Computed values

Tl2Mn(SO4)2·6H2O (P21/c) was studied in r2SCAN+U+rVV10, where its modulus of the Mn atomic spin moment with SO coupling equals 4.27 μB and its total spin moment (SOC included) equals 5.00 μB per formula unit.
Bi$_{2}$MoNpO$_{8}$ (C2/m, #12) was studied in r2SCAN+U, where its modulus of the Np atomic spin moment with SO coupling equals 1.03 μB, its modulus of the Mo atomic spin moment with SO coupling equals 1.09 μB and its total spin moment (SOC included) equals 2.92 μB per formula unit.
Ba2LaWO6 (P21/c) was studied in r2SCAN+U, where its modulus of the W atomic spin moment with SO coupling equals 0.42 μB and its total spin moment (SOC included) equals 0.97 μB per formula unit.
Within r2SCAN, AmBa$_{2}$O$_{6}$Yb (C2/m, #12) is found to have a modulus of the Yb atomic spin moment with SO coupling of 0.84 μB and a modulus of the Am atomic spin moment with SO coupling of 3.77 μB.
Within r2SCAN+rVV10, Cl$_{6}$EuLiTl$_{2}$ (P2$_{1}$/c, #14) is found to have a modulus of the Eu atomic spin moment with SO coupling of 6.13 μB.
BrCPa (C2/m, #12) was studied in r2SCAN+rVV10, where its modulus of the Pa atomic spin moment with SO coupling equals 0.35 μB.
Within r2SCAN, plutonium (P6$_{3}$/mmc, #194) is found to have a modulus of the Pu atomic spin moment with SO coupling of 4.74 μB.
HfK$_{4}$Np$_{3}$S$_{8}$ (R-3m, #166) was studied in r2SCAN+rVV10, where its modulus of the Np atomic spin moment with SO coupling equals 3.50 μB and its modulus of the Hf atomic spin moment with SO coupling equals 0.20 μB.
F$_{8}$GdLiU (I-4, #82) was studied in r2SCAN+U, where its modulus of the Gd atomic spin moment with SO coupling equals 6.82 μB, its modulus of the U atomic spin moment with SO coupling equals 1.59 μB and its total spin moment (SOC included) equals 5.08 μB per formula unit.
Co$_{2}$LaNSb (Cmcm, #63) was studied in r2SCAN, where its modulus of the Co atomic spin moment with SO coupling equals 1.21 μB and its modulus of the N atomic spin moment with SO coupling equals 0.20 μB.
Within r2SCAN+rVV10, KPbPu2Br8 (P2/m) is found to have a modulus of the Pu atomic spin moment with SO coupling of 5.02 μB and a total spin moment (SOC included) of 10.70 μB per formula unit.
Rb2ScUSe4 (P2/m) was studied in r2SCAN+rVV10, where its modulus of the U atomic spin moment with SO coupling equals 2.41 μB and its total spin moment (SOC included) equals 2.88 μB per formula unit.
As$_{2}$CePu (P4/mmm, #123) was studied in r2SCAN+rVV10, where its modulus of the Ce atomic spin moment with SO coupling equals 0.84 μB and its modulus of the Pu atomic spin moment with SO coupling equals 4.63 μB.
Within r2SCAN+U+rVV10, YbCo(OH)2Cl2 (Pm) is found to have a modulus of the Yb atomic spin moment with SO coupling of 0.20 μB and a total spin moment (SOC included) of 2.68 μB per formula unit.
Within r2SCAN, FePPd$_{4}$Pt (P4/mmm, #123) is found to have a modulus of the Fe atomic spin moment with SO coupling of 3.62 μB and a modulus of the Pt atomic spin moment with SO coupling of 0.25 μB.
Na$_{2}$Se$_{4}$ThU (P2/m, #10) was studied in r2SCAN+rVV10, where its modulus of the U atomic spin moment with SO coupling equals 2.49 μB.
Within r2SCAN, Na$_{3}$Pu$_{2}$S$_{6}$Y (C2/m, #12) is found to have a modulus of the Pu atomic spin moment with SO coupling of 4.56 μB and a total spin moment (SOC included) of 9.71 μB per formula unit.
Within r2SCAN+U, Mn3W(PO4)6 (R3) is found to have a modulus of the Mn atomic spin moment with SO coupling of 2.57 μB and a total spin moment (SOC included) of 3.00 μB per formula unit.
FrNiTiOF5 (Imma) was studied in r2SCAN+U, where its modulus of the Ni atomic spin moment with SO coupling equals 1.75 μB.
In2TaCl6 (I4/mmm) was studied in r2SCAN+rVV10, where its modulus of the Ta atomic spin moment with SO coupling equals 0.50 μB.
O$_{6}$OsRhSr (P312, #149) was studied in r2SCAN, where its modulus of the Os atomic spin moment with SO coupling equals 0.44 μB.
GePtU (Pnma, #62) was studied in r2SCAN, where its modulus of the U atomic spin moment with SO coupling equals 2.12 μB.
Br$_{2}$Cu$_{3}$O$_{6}$Te$_{2}$ (C2/m, #12) was studied in r2SCAN+U+rVV10, where its modulus of the Cu atomic spin moment with SO coupling equals 0.67 μB.
Within r2SCAN+U, Ag2PbNpCl8 (P-1) is found to have a modulus of the Np atomic spin moment with SO coupling of 2.74 μB and a total spin moment (SOC included) of 2.88 μB per formula unit.